binary-encounter-Bethe (BEB) theory on Hartree-Fock orbitals with an ωB97M-V threshold gives gaseous SnCl (name: tin monochloride) (remark: not checked against measurements) a total ionisation cross section σ_ion for 8 eV electrons of 0.203 Å², a total ionisation cross section σ_ion for 10 eV electrons of 0.717 Å², a total ionisation cross section σ_ion for 12 eV electrons of 1.27 Å², a total ionisation cross section σ_ion for 15 eV electrons of 2.69 Å², a total ionisation cross section σ_ion for 20 eV electrons of 4.72 Å² and a total ionisation cross section σ_ion for 30 eV electrons of 6.88 Å².
binary-encounter-Bethe (BEB) theory on Hartree-Fock orbitals with an ωB97M-V threshold gives gaseous FeCpEt(CO) (name: carbonyl(cyclopentadienyl)(ethyl)iron) (remark: not checked against measurements; Hartree-Fock's electronic state may differ from DFT's; a ground state's spin is unsure) a total ionisation cross section σ_ion for 8 eV electrons of 0.292 Å², a total ionisation cross section σ_ion for 10 eV electrons of 0.992 Å², a total ionisation cross section σ_ion for 12 eV electrons of 1.97 Å², a total ionisation cross section σ_ion for 15 eV electrons of 3.57 Å², a total ionisation cross section σ_ion for 20 eV electrons of 7.35 Å² and a total ionisation cross section σ_ion for 30 eV electrons of 13.8 Å².
binary-encounter-Bethe (BEB) theory on Hartree-Fock orbitals with an ωB97M-V threshold gives gaseous WMe5 (name: pentamethyltungsten) (remark: not checked against measurements; Hartree-Fock's electronic state may differ from DFT's) a total ionisation cross section σ_ion for 8 eV electrons of 0.164 Å², a total ionisation cross section σ_ion for 10 eV electrons of 0.418 Å², a total ionisation cross section σ_ion for 12 eV electrons of 1.09 Å², a total ionisation cross section σ_ion for 15 eV electrons of 3.04 Å², a total ionisation cross section σ_ion for 20 eV electrons of 8.00 Å² and a total ionisation cross section σ_ion for 30 eV electrons of 14.7 Å².
binary-encounter-Bethe (BEB) theory on Hartree-Fock orbitals with an ωB97M-V threshold gives gaseous Ge(NMe2)3 (name: tris(dimethylamido)germanium) (remark: not checked against measurements) a total ionisation cross section σ_ion for 8 eV electrons of 0.270 Å², a total ionisation cross section σ_ion for 10 eV electrons of 0.800 Å², a total ionisation cross section σ_ion for 12 eV electrons of 1.80 Å², a total ionisation cross section σ_ion for 15 eV electrons of 3.88 Å², a total ionisation cross section σ_ion for 20 eV electrons of 9.33 Å² and a total ionisation cross section σ_ion for 30 eV electrons of 17.8 Å².